Computed values

Within HSE, the H–vacancy complex (H(i)–V(N)) in h-boron nitride (space group P63/mmc, no. 194) (at the measured lattice, charge -1, spin 1/2, about Cs symmetry, nucleus: B with 3 N at 1.42 to 1.43 Å, 2.39 Å from the atom with the most spin) is found to have a boron-11 quadrupole coupling constant (QCC) of 3.59 MHz, an EFG asymmetry parameter η of 0.08, a spin density integrated over the atom's Voronoi cell of 0.051 electrons, a s-projected spin magnetization within the atom's PAW sphere of 0.002 electrons and a local p-channel spin population (PAW-sphere projection) of 0.031 electrons. B on Si's site next to B on Si's site in alpha-quartz SiO2 (space group P3221) (charge -1, spin 1/2, about C1 symmetry, nucleus: B with 4 O at 1.43 to 1.59 Å, part of the defect, 1.59 Å from the atom with the most spin) was studied in r²SCAN on HSE06 geometries, where its boron-11 quadrupole coupling constant (QCC) equals 1.07 MHz and its spin density integrated over the atom's Voronoi cell equals -0.014 electrons.